First-principles data

LAK on r²SCAN geometries run on a-InGaZnO4 (low density, 5.53 g/cc), In atom (bonded to 5 O at 2.06 to 2.32 Å), pristine, quenched model 1 (remark: such values missed their lab check, which had only other elements; a learned potential made the glass) finished: quadrupole coupling C_Q of ¹¹⁵In = -295 MHz
LAK on r²SCAN geometries run on amorphous 5:1:3 indium-gallium-zinc oxide, In atom (bonded to 5 O; 3.27 Å from the defect) at interstitial H (charge +1; as a hydroxyl; nearest metals Zn at 2.6 Å, In at 2.8 Å, Zn at 2.8 Å, In at 2.9 Å and Ga at 3.0 Å) (remark: such values missed their lab check, which had only other elements; a learned potential made the glass; includes a lasting rearrangement of the glass) finished: quadrupole coupling C_Q of ¹¹⁵In = -147 MHz
LAK on r²SCAN geometries run on amorphous In-Ga-Zn oxide (In:Ga:Zn = 4:2:3), In atom (neighbours O at 2.05, 2.07, 2.14, 2.17 and 2.32 Å; nearest metal Ga at 3.02 Å; 2.72 Å from the defect) at interstitial H (charge +1; as a hydroxyl; nearest metals Zn at 2.3 Å, Zn at 2.4 Å, In at 2.7 Å, In at 2.8 Å and Ga at 2.9 Å) (remark: such values missed their lab check, which had only other elements; a learned potential made the glass; the structure isn't a minimum in HSE06; includes a lasting rearrangement of the glass) finished: quadrupole coupling C_Q of ¹¹⁵In = 189 MHz, field-gradient asymmetry η = 0.65
HSE06 on r²SCAN geometries run on amorphous In-Ga-Zn oxide (In:Ga:Zn = 3:1:2), In atom (bonded to 5 O; 3.41 Å from the defect) at interstitial H (charge -1; as H on metal; nearest metals Ga at 1.7 Å, In at 1.9 Å, Zn at 2.2 Å, Ga at 3.0 Å and In at 3.4 Å) (remark: such values missed their lab check, which had only other elements; a learned potential made the glass; the structure isn't a minimum in HSE06; usually not the lowest form at this charge; the sign means little, as η is near 1) finished: quadrupole coupling C_Q of ¹¹⁵In = 198 MHz
LAK on r²SCAN geometries run on amorphous 1:3:2 indium-gallium-zinc oxide, In atom (bonded to 5 O at 2.07 to 2.23 Å), pristine, quenched model 7 (remark: such values missed their lab check, which had only other elements; a learned potential made the glass) finished: quadrupole coupling C_Q of ¹¹⁵In = -221 MHz
r²SCAN with semicore states run on indium zinc oxide (amorphous, 2 In per 1 Zn), In atom (bonded to 6 O at 2.03 to 2.32 Å), pristine, quenched model 1 (remark: such values missed their lab check, which had only other elements; a learned potential made the glass) finished: quadrupole coupling C_Q of ¹¹⁵In = -258 MHz
HSE06 on r²SCAN geometries run on indium gallium oxide (amorphous, 1 In per 5 Ga), In atom (bonded to 6 O; 3.51 Å from the defect) at an O vacancy holding one H (charge -1; as H on metal; the missing O was bonded to 1 In and 3 Ga; nearest metals Ga at 1.5 Å, Ga at 2.1 Å, Ga at 2.1 Å, In at 2.3 Å and In at 3.5 Å) (remark: such values missed their lab check, which had only other elements; a learned potential made the glass; metals trap two of the electrons, and in HSE06 such forms are almost never as stable as charge +1; the sign means little, as η is near 1) finished: quadrupole coupling C_Q of ¹¹⁵In = -154 MHz
HSE06 on r²SCAN geometries run on amorphous 2:1:1 indium-gallium-zinc oxide, In atom (bonded to 5 O; to 6 O without the defect; 2.82 Å from the defect) at interstitial H (charge +1; as a hydroxyl; nearest metals Zn at 2.5 Å, In at 2.7 Å, In at 2.8 Å, In at 3.2 Å and In at 3.2 Å) (remark: such values missed their lab check, which had only other elements; a learned potential made the glass; the sign means little, as η is near 1) finished: quadrupole coupling C_Q of ¹¹⁵In = 271 MHz
HSE06 on r²SCAN geometries run on amorphous 1:1:4 indium-gallium-zinc oxide, In atom (neighbours O at 2.13, 2.19, 2.21 and 2.33 Å; H at 1.80 Å; nearest metal Zn at 3.07 Å; 1.8 Å from the defect) at interstitial H (charge -1; as H on metal; nearest metals In at 1.8 Å, In at 2.0 Å, Zn at 3.0 Å, Zn at 3.0 Å and Zn at 3.2 Å) (remark: such values missed their lab check, which had only other elements; a learned potential made the glass; usually not the lowest form at this charge; includes a lasting rearrangement of the glass) finished: quadrupole coupling C_Q of ¹¹⁵In = 389 MHz, field-gradient asymmetry η = 0.73
LAK on r²SCAN geometries run on indium gallium oxide (amorphous, 2 In per 1 Ga), In atom (bonded to 6 O; 3.58 Å from the defect) at interstitial H (charge +1; as a hydroxyl; nearest metals In at 2.6 Å, In at 2.6 Å, In at 2.9 Å, In at 3.2 Å and Ga at 3.4 Å) (remark: such values missed their lab check, which had only other elements; a learned potential made the glass) finished: quadrupole coupling C_Q of ¹¹⁵In = -314 MHz
DFT-r2SCAN run on amorphous 10:1:1 indium-gallium-zinc oxide, In atom (bonded to 5 O at 2.08 to 2.27 Å), pristine, quenched model 2 (remark: such values missed their lab check, which had only other elements; a learned potential made the glass) finished: quadrupole coupling C_Q of ¹¹⁵In = 113 MHz, field-gradient asymmetry η = 0.33
LAK on r²SCAN geometries run on amorphous 1:1:2 indium-gallium-zinc oxide, In atom (bonded to 6 O; 3.59 Å from the defect) at interstitial H (charge -1; as H on metal; nearest metals Zn at 1.8 Å, In at 1.9 Å, Zn at 2.9 Å, Ga at 3.0 Å and Zn at 3.2 Å) (remark: such values missed their lab check, which had only other elements; a learned potential made the glass; usually not the lowest form at this charge) finished: quadrupole coupling C_Q of ¹¹⁵In = -122 MHz
LAK on r²SCAN geometries run on amorphous In-Ga-Zn oxide (In:Ga:Zn = 2:3:1), In atom (bonded to 5 O at 2.07 to 2.29 Å), defect-free, quenched sample 1 (remark: such values missed their lab check, which had only other elements; a learned potential made the glass) finished: quadrupole coupling C_Q of ¹¹⁵In = -125 MHz
LAK on r²SCAN geometries run on indium gallium oxide (amorphous, 1 In per 1 Ga), In atom (bonded to 6 O and 1 H; to 6 O without the defect; 2.30 Å from the defect) at interstitial H (charge -1; as H on metal; nearest metals Ga at 1.7 Å, Ga at 2.2 Å, In at 2.3 Å, In at 2.9 Å and Ga at 3.1 Å) (remark: such values missed their lab check, which had only other elements; a learned potential made the glass; usually not the lowest form at this charge; includes a lasting rearrangement of the glass) finished: quadrupole coupling C_Q of ¹¹⁵In = -185 MHz
HSE06 on r²SCAN geometries run on non-crystalline In2O3, In atom (bonded to 5 O at 2.08 to 2.44 Å), pristine, quenched model 3 (remark: such values missed their lab check, which had only other elements; a learned potential made the glass) finished: quadrupole coupling C_Q of ¹¹⁵In = -170 MHz
HSE06 on r²SCAN geometries run on amorphous 4:1:1 indium-gallium-zinc oxide, In atom (bonded to 5 O at 2.08 to 2.28 Å), pristine, quenched model 1 (remark: such values missed their lab check, which had only other elements; a learned potential made the glass) finished: quadrupole coupling C_Q of ¹¹⁵In = -162 MHz
DFT-r2SCAN run on amorphous 3:2:1 indium-gallium-zinc oxide, In atom (bonded to 5 O; to 6 O without the defect; 3.15 Å from the defect) at an O vacancy holding two H (charge +2; as one H on metal and a hydroxyl; the missing O was bonded to 2 In, 1 Ga and 1 Zn; nearest metals Ga at 1.9 Å, Zn at 2.4 Å, In at 2.7 Å, In at 3.0 Å and In at 3.7 Å) (remark: such values missed their lab check, which had only other elements; a learned potential made the glass) finished: quadrupole coupling C_Q of ¹¹⁵In = 230 MHz, field-gradient asymmetry η = 0.43
HSE06 on r²SCAN geometries run on amorphous 2:2:1 indium-gallium-zinc oxide, In atom (bonded to 6 O at 2.06 to 2.64 Å), pristine, quenched model 6 (remark: such values missed their lab check, which had only other elements; a learned potential made the glass) finished: quadrupole coupling C_Q of ¹¹⁵In = -158 MHz
DFT-r2SCAN run on amorphous 2:1:3 indium-gallium-zinc oxide, In atom (bonded to 5 O; 3.58 Å from the defect) at an O vacancy holding one H (charge +1; as H on metal; the missing O was bonded to 1 In, 2 Ga and 1 Zn; nearest metals Ga at 1.8 Å, Zn at 2.0 Å, Ga at 2.3 Å, In at 2.6 Å and In at 3.3 Å) (remark: such values missed their lab check, which had only other elements; a learned potential made the glass) finished: quadrupole coupling C_Q of ¹¹⁵In = 176 MHz, field-gradient asymmetry η = 0.47
DFT-r2SCAN run on indium gallium oxide (amorphous, 3 In per 1 Ga), In atom (bonded to 6 O; 3.70 Å from the defect) at an O vacancy (charge 0; the missing O was bonded to 3 In and 1 Ga; nearest metals Ga at 1.6 Å, In at 1.9 Å, In at 2.4 Å, In at 2.5 Å and In at 3.7 Å) (remark: such values missed their lab check, which had only other elements; a learned potential made the glass) finished: quadrupole coupling C_Q of ¹¹⁵In = 110 MHz, field-gradient asymmetry η = 0.14
DFT-r2SCAN run on indium zinc oxide (amorphous, 1 In per 5 Zn), In atom (bonded to 5 O at 2.08 to 2.30 Å), pristine, quenched model 1 (remark: such values missed their lab check, which had only other elements; a learned potential made the glass) finished: quadrupole coupling C_Q of ¹¹⁵In = 112 MHz, field-gradient asymmetry η = 0.89
DFT-r2SCAN run on amorphous In-Zn oxide (In:Zn = 1:1), In atom (bonded to 5 O at 2.08 to 2.27 Å), defect-free, quenched sample 3 (remark: such values missed their lab check, which had only other elements; a learned potential made the glass) finished: quadrupole coupling C_Q of ¹¹⁵In = -130 MHz, field-gradient asymmetry η = 0.36
HSE06 on r²SCAN geometries run on amorphous 2:1:2 indium-gallium-zinc oxide, In atom (neighbours O at 2.03, 2.19, 2.23, 2.33 and 2.42 Å; H at 1.88 Å; nearest metal Ga at 2.96 Å; 1.88 Å from the defect) at an O vacancy holding one H (charge -1; as H on metal; the missing O was bonded to 3 In and 1 Ga; nearest metals Ga at 1.6 Å, In at 2.2 Å, In at 2.4 Å, In at 2.5 Å and Ga at 3.4 Å) (remark: such values missed their lab check, which had only other elements; a learned potential made the glass; the structure isn't a minimum in HSE06; it may ionize in a larger cell; metals trap two of the electrons, and in HSE06 such forms are almost never as stable as charge +1) finished: quadrupole coupling C_Q of ¹¹⁵In = -181 MHz, field-gradient asymmetry η = 0.50
r²SCAN with semicore states run on indium zinc oxide (amorphous, 5 In per 1 Zn), In atom (bonded to 6 O at 2.07 to 2.50 Å), pristine, quenched model 2 (remark: such values missed their lab check, which had only other elements; a learned potential made the glass; the sign means little, as η is near 1) finished: quadrupole coupling C_Q of ¹¹⁵In = 255 MHz
LAK on r²SCAN geometries run on indium zinc oxide (amorphous, 1 In per 2 Zn), In atom (bonded to 6 O; 2.73 Å from the defect) at interstitial H (charge -1; as a hydroxyl; nearest metals Zn at 2.5 Å, Zn at 2.5 Å, Zn at 2.6 Å, Zn at 2.6 Å and In at 2.7 Å) (remark: such values missed their lab check, which had only other elements; a learned potential made the glass; it may ionize in a larger cell; metals trap two of the electrons, and in HSE06 such forms are almost never as stable as charge +1; the sign means little, as η is near 1) finished: quadrupole coupling C_Q of ¹¹⁵In = -163 MHz
DFT-r2SCAN run on amorphous In-Ga-Zn oxide (In:Ga:Zn = 1:3:6), In atom (bonded to 6 O; to 5 O without the defect; 3.91 Å from the defect) at interstitial H (charge -1; as a hydroxyl; nearest metals Zn at 2.4 Å, Ga at 2.4 Å, Zn at 2.6 Å, Ga at 2.9 Å and Zn at 3.2 Å) (remark: such values missed their lab check, which had only other elements; a learned potential made the glass; it may ionize in a larger cell; metals trap two of the electrons, and in HSE06 such forms are almost never as stable as charge +1) finished: quadrupole coupling C_Q of ¹¹⁵In = -365 MHz, field-gradient asymmetry η = 0.50